DFT results

Q: What does LDA give for a nanosheet of HfSn2TeSe5 (remark: doubtful: it includes the strain energy of another functional's geometry)?
A: The formation enthalpy is -0.51 eV/atom.

Task: estimate the HSE06@PBE result for NaLiO8Cl2 in Amm2, no. 38.
Answer: calculated minimum vertical band gap 7.806 eV

Task: estimate the r2SCAN+D3(BJ) result for a nanosheet of Sb4SSe3Te2 in Cm, no. 8 (1-layer).
Answer: calculated band gap Eg 0.97 eV

Task: estimate the PBE+D3(BJ) result for a nanosheet of BiSb3Te6 in Cm, no. 8 (2L).
Answer: average nearest-neighbor distance ⟨dNN⟩ 3.026 Å, vertical distance between the top and bottom atoms 17.52 Å and mean interlayer distance 10.07 Å

Q: What does LDA give for neutral antisite phosphorus on the boron sublattice (P(B)) in BP (boron phosphide) in I-4m2, no. 119 (in-plane strain: +1.6% biaxial, plane: (001), cell size: 32 atoms, μ_P at the P-rich limit) (remark: doubtful: it includes the strain energy of another functional's geometry)?
A: The defect formation enthalpy ΔHf is 2.04 eV.

Task: estimate the LAK result for a neutral S-on-Co antisite in CoSbS in P213 (24-atom cell).
Answer: total spin magnetic moment of the cell 0.993 Bohr magnetons and highest spin magnetic moment among all atomic sites 0.328 Bohr magnetons

Task: estimate the PBEsol result for the rock-salt indium(III) nitride (001) surface in Fm-3m, no. 225 (t_film = 13.9 Å).
Answer: surface energy γ 0.93 J/m2

Task: estimate the PET-OMat-S (machine-learned potential) result for nickel at the copper position (Ni(Cu)) in BaCu2As2 in I4/mmm, no. 139 (on 1 of 10 sublattice sites).
Answer: substitution energy E_sub -0.29 eV

Task: estimate the PBEsol result for the WCr2Si6 (001) surface in C222, no. 21 (t_film = 19.2 Å) (remark: doubtful).
Answer: electron work function 4.31 eV

Q: What does PBEsol give for the (11-20) surface of MgHgZn3S5 in R3m (3.9 Å film)?
A: The average nearest-neighbor distance ⟨dNN⟩ is 2.267 Å, the separation of the film's two opposite outermost atomic planes is 2.568 Å and the smallest interatomic separation is 2.215 Å.

Task: estimate the SCAN result for the SnSi3 (100) surface in P2/m, no. 10 (H-terminated 11.4 Å slab) (remark: doubtful: it includes the strain energy of another functional's geometry).
Answer: E_surf with the bulk solid and H2 molecules as reference states 0.202 J/m2

Q: What does r2SCAN+rVV10+SOC give for a neutral hydrogen interstitial (H(i)) in ZnCd3Se4 in P-43m, no. 215 (32-atom supercell, referenced to the pure elements) (remark: doubtful: it includes the strain energy of another functional's geometry)?
A: The defect formation enthalpy ΔHf is 2.06 eV.

Q: What does revPBE give for a neutral boron vacancy (V(B)) in CsRbB2C14 in Cm, no. 8 (36-atom supercell, referenced to the pure elements) (remark: doubtful: it includes the strain energy of another functional's geometry)?
A: The defect formation enthalpy ΔHf is 6.44 eV.

Q: What does LDA give for the MoPt2-type VPt2 (001) surface (t_film = 16.9 Å)?
A: The electron work function is 5.58 eV.

Task: estimate the PW91 result for a thin film exposing the (110) face of GaP (gallium(III) phosphide) (thickness of about 12 Å, with substitution of the outermost P by N).
Answer: calculated band gap Eg 0.00 eV

Task: estimate the rev-vdW-DF2 result for zirconium at the lanthanum position (Zr(La)) in LaBi2 in Cmce, no. 64 (on 1 of 8 sublattice sites).
Answer: electronic DOS in a window of about ±0.4 eV centered on the Fermi energy 0.423 states/eV per atom